Computed values

formula; system; functional; remark; ¹⁷O quadrupolar coupling constant C_Q [MHz]
a-In–Ga–Zn–O with cation ratio In:Ga:Zn = 2:3:1; O atom (bonded to 1 In and 2 Ga at 1.82 to 2.26 Å) (the lower in coupling of 2 such), pristine structure from quench run 3; LAK on r2SCAN geometries; "such values missed their lab check; a learned potential made the glass"; 4.54
amorphous ternary oxide containing gallium and zinc in a mole ratio of 5 to 1; O atom (bonded to 3 Ga at 1.88 to 1.89 Å), pristine structure from quench run 5; r2SCAN with semicore states; "such values missed their lab check; a learned potential made the glass"; 6.09
a-In–Ga–Zn–O with cation ratio In:Ga:Zn = 3:2:1; "O atom (bonded to 3 In; 3.48 Å from the defect) at an O vacancy with one H 2.4 Å away (charge -1; as H on metal; the missing O was bonded to 1 In, 1 Ga and 2 Zn; the metals nearest to the vacant site are In at 1.7 Å, In at 1.9 Å, Ga at 2.5 Å, In at 2.5 Å and In at 3.4 Å)"; HSE06 on r2SCAN geometries; "such values missed their lab check; a learned potential made the glass; it may ionize in a larger cell; metals trap two of the electrons, and in HSE06 such forms are almost never as stable as charge +1"; 4.20
amorphous ternary oxide containing indium and zinc in a mole ratio of 2 to 1; O atom (bonded to 3 In and 1 Zn at 2.11 to 2.39 Å), pristine structure from quench run 7; r2SCAN with semicore states; "such values missed their lab check; a learned potential made the glass"; 2.92